Simulation summary

Q: What does transition-state theory on ωB97M-V//r2SCAN+rVV10 give for (dimethylamino)trimethylsilane adsorbed on 4H-SiC(0001), with one OH on each top Si atom (0.98 nm² cell, gas at 10 Pa) (remark: not checked against measurements; on the hexagonally stacked one of this polytype's two terraces)?
A: The log10(equilibrium coverage) of the molecularly adsorbed species at 250 °C, as a fraction of sites and with reactions neglected is -7.9.

Task: estimate the transition-state theory on rev-vdW-DF2//r2SCAN+rVV10 result for HfCl4 adsorbed on a full inhibitor layer of CF3COOH (bound by CF3COOH → C2O2F3* + ½ H2; 6.1 per nm²) on clean (111) facet of Cu (supercell area 1.48 nm², p<sub>gas</sub> = 10 Pa) (remark: not checked against measurements; with estimated vibrations).
Answer: log10(equilibrium coverage) of the molecularly adsorbed species at 250 °C, as a fraction of sites and with reactions neglected -10.7

Task: estimate the transition-state theory on rev-vdW-DF2//r2SCAN+rVV10 result for bis(cyclopentadienyl)ruthenium adsorbed on a full inhibitor layer of ethanol (bound by EtOH → C2H5O* + ½ H2; 6.7 per nm²), less one molecule per cell, on bare (100) face of TiN (supercell area 1.78 nm², p<sub>gas</sub> = 10 Pa) (remark: not checked against measurements; its electronic state is in doubt; with estimated vibrations).
Answer: log10(equilibrium coverage) of the molecularly adsorbed species at 250 °C, as a fraction of sites and with reactions neglected -7.3

Task: estimate the transition-state theory on optB88-vdW//r2SCAN+rVV10 result for H2 adsorbed on a full inhibitor layer of ethanethiol (bound by EtSH → C2H5S* + ½ H2; 6.3 per nm²) on clean (0001) facet of Ru (supercell area 1.57 nm², p<sub>gas</sub> = 10 Pa) (remark: r2SCAN+rVV10 missed its lab check on layers' densities and losses).
Answer: log10(equilibrium coverage) of the molecularly adsorbed species at 250 °C, as a fraction of sites and with reactions neglected -6.3

Task: estimate the transition-state theory on optB88-vdW//r2SCAN+rVV10 result for dichlorobis(cyclopentadienyl)hafnium adsorbed on a full inhibitor layer of (dimethylamino)trimethylsilane (bound by SiMe3(NMe2) + H* → SiC3H9* + C2H7N; 2.5 per nm²), less one molecule per cell, on amorphous HfO2 with 6.7 OH per nm² (1.19 nm² cell, gas at 10 Pa) (remark: not checked against measurements; one patch of a glass that a learned potential made; with estimated vibrations).
Answer: log10(equilibrium coverage) of the molecularly adsorbed species at 250 °C, as a fraction of sites and with reactions neglected -2.1

Q: What does transition-state theory on optB88-vdW//r2SCAN+rVV10 give for MoO2Br2 adsorbed on amorphous WO<sub>3</sub> with 4.1 OH/nm² (model of the native oxide on W) (supercell area 1.46 nm², p<sub>gas</sub> = 10 Pa) (remark: not checked against measurements; one patch of a glass that a learned potential made)?
A: The log10(equilibrium coverage) of the molecularly adsorbed species at 250 °C, as a fraction of sites and with reactions neglected is -6.2.

Task: estimate the transition-state theory on r2SCAN+rVV10 result for MoOCl4 adsorbed on a full inhibitor layer of acetic acid (bound by AcOH → C2H3O2* + ½ H2; 7.4 per nm²) on clean (110) facet of W (supercell area 1.48 nm², p<sub>gas</sub> = 10 Pa) (remark: not checked against measurements; each molecule is taken to wait as the bound ion; the adsorbed precursor is ionized, so this holds only at about one per cell; with estimated vibrations).
Answer: log10(equilibrium coverage) of the molecularly adsorbed species at 400 °C, as a fraction of sites and with reactions neglected 0.0

Q: What does transition-state theory on r2SCAN+rVV10 give for H2O adsorbed on a full inhibitor layer of butanethiol (bound by BuSH + OH* → C4H9S* + H2O; 3.0 per nm²) on monoclinic ZrO<sub>2</sub>(-111), hydroxylated (4.5 bridging OH per nm²) (supercell area 1.33 nm², p<sub>gas</sub> = 10 Pa) (remark: this method missed its lab check on layers' densities and losses)?
A: The log10(equilibrium coverage) of the molecularly adsorbed species at 250 °C, as a fraction of sites and with reactions neglected is -3.6.

Task: estimate the transition-state theory on rev-vdW-DF2//r2SCAN+rVV10 result for dicarbonyl(cyclopentadienyl)(ethyl)ruthenium adsorbed on a full inhibitor layer of (dimethylamino)trimethylsilane (bound by SiMe3(NMe2) + H* → SiC3H9* + C2H7N; 0.7 per nm²) on SiOCH, modeled as methylated amorphous SiO<sub>2</sub> with 2.8 Si-CH<sub>3</sub> and 1.4 OH per nm² (supercell area 1.45 nm², p<sub>gas</sub> = 10 Pa) (remark: not checked against measurements; one patch of a glass that a learned potential made; the slab may have a lower form; with estimated vibrations).
Answer: log10(equilibrium coverage) of the molecularly adsorbed species at 250 °C, as a fraction of sites and with reactions neglected -9.4

Task: estimate the transition-state theory on optB88-vdW//r2SCAN+rVV10 result for Mo(C6H6)2 adsorbed on native copper oxide modeled as Cu<sub>2</sub>O(100) with 5.6 bridging OH nm⁻² (supercell area 1.43 nm², p<sub>gas</sub> = 10 Pa) (remark: not checked against measurements; a structure isn't fully relaxed).
Answer: log10(equilibrium coverage) of the molecularly adsorbed species at 250 °C, as a fraction of sites and with reactions neglected -4.4

Q: What does transition-state theory on optB88-vdW//r2SCAN+rVV10 give for bis(ethylbenzene)molybdenum adsorbed on a full inhibitor layer of pyridine (bound by pyridine → C5H4N* + ½ H2; 4.6 per nm²), less one molecule per cell, on clean (110) facet of Mo (supercell area 1.54 nm², p<sub>gas</sub> = 10 Pa) (remark: not checked against measurements; a structure isn't fully relaxed; with estimated vibrations)?
A: The log10(equilibrium coverage) of the molecularly adsorbed species at 250 °C, as a fraction of sites and with reactions neglected is -7.7.

Task: estimate the transition-state theory on HSE06-D3(BJ)//r2SCAN+rVV10 result for bis(ethylbenzene)molybdenum adsorbed on a full inhibitor layer of (dimethylamino)trimethylsilane (bound by SiMe3(NMe2) + H* → SiC3H9* + C2H7N; 2.7 per nm²) on a-Al<sub>2</sub>O<sub>3</sub> with a surface OH coverage of 7.2 per nm² (supercell area 1.11 nm², p<sub>gas</sub> = 10 Pa) (remark: not checked against measurements; crowded by its periodic images; one patch of a glass that a learned potential made; the slab has a lower form; with estimated vibrations).
Answer: log10(equilibrium coverage) of the molecularly adsorbed species at 250 °C, as a fraction of sites and with reactions neglected -6.6

Q: What does transition-state theory on HSE06-D3(BJ)//r2SCAN+rVV10 give for tetrakis(tert-butoxo)hafnium adsorbed on a full inhibitor layer of acetic acid (bound by AcOH + NH2* → C2H3O2* + NH3; 4.3 per nm²) on amorphous Si<sub>3</sub>N<sub>4</sub>, surface groups: 4.3 NH<sub>2</sub>/nm² + 4.3 NH/nm² (supercell area 1.16 nm², p<sub>gas</sub> = 10 Pa) (remark: not checked against measurements; crowded by its periodic images; one patch of a glass that a learned potential made; the slab has a lower form; with estimated vibrations)?
A: The log10(equilibrium coverage) of the molecularly adsorbed species at 250 °C, as a fraction of sites and with reactions neglected is -8.7.

Q: What does transition-state theory on rev-vdW-DF2//r2SCAN+rVV10 give for tetrakis(dimethylamido)hafnium adsorbed on a full inhibitor layer of 3-hexyne (bound by hexyne → C6H9* + ½ H2; 3.0 per nm²) on clean (111) facet of Pt (supercell area 1.67 nm², p<sub>gas</sub> = 10 Pa) (remark: not checked against measurements; with estimated vibrations)?
A: The log10(equilibrium coverage) of the molecularly adsorbed species at 250 °C, as a fraction of sites and with reactions neglected is -9.8.

Task: estimate the transition-state theory on HSE06-D3(BJ)//r2SCAN+rVV10 result for butanethiol adsorbed on Si(100)-(2×1) with two Cl per dimer, one on each dimer atom (supercell area 1.18 nm², p<sub>gas</sub> = 10 Pa) (remark: not checked against measurements).
Answer: log10(equilibrium coverage) of the molecularly adsorbed species at 250 °C, as a fraction of sites and with reactions neglected -9.4

Task: estimate the transition-state theory on HSE06-D3(BJ)//r2SCAN+rVV10 result for (2,4-dimethylpentadienyl)(ethylcyclopentadienyl)ruthenium adsorbed on a-TiO<sub>2</sub> with a surface OH coverage of 4.1 per nm² (supercell area 1.46 nm², p<sub>gas</sub> = 10 Pa) (remark: not checked against measurements; one patch of a glass that a learned potential made).
Answer: log10(equilibrium coverage) of the molecularly adsorbed species at 250 °C, as a fraction of sites and with reactions neglected 0.0

Task: estimate the transition-state theory on optB88-vdW//r2SCAN+rVV10 result for bis(cyclopentadienyl)cobalt adsorbed on a full inhibitor layer of (dimethylamino)trimethylsilane (bound by SiMe3(NMe2) → SiC5H14N* + ½ H2; 2.0 per nm²) on bare Co(0001) (1.47 nm² cell, gas at 10 Pa) (remark: not checked against measurements; its electronic state is in doubt; with estimated vibrations).
Answer: log10(equilibrium coverage) of the molecularly adsorbed species at 250 °C, as a fraction of sites and with reactions neglected -4.8

Q: What does transition-state theory on rev-vdW-DF2//r2SCAN+rVV10 give for GeCl4 adsorbed on pristine Ge(100) with tilted dimers in a p(2×2) arrangement (supercell area 1.28 nm², p<sub>gas</sub> = 10 Pa) (remark: this method missed its lab check on desorption)?
A: The log10(equilibrium coverage) of the molecularly adsorbed species at 250 °C, as a fraction of sites and with reactions neglected is -8.6.

Q: What does transition-state theory on r2SCAN+rVV10 give for H2O adsorbed on a full inhibitor layer of trimethoxy(propyl)silane (bound by Si(nPr)(OMe)3 + H* → SiC5H13O2* + CH4O; 1.6 per nm²) on amorphous Ta2O5 with 4.7 OH per nm² (1.27 nm² cell, gas at 10 Pa) (remark: this method missed its lab check on layers' densities and losses; one patch of a glass that a learned potential made; the slab has a lower form)?
A: The log10(equilibrium coverage) of the molecularly adsorbed species at 250 °C, as a fraction of sites and with reactions neglected is -6.4.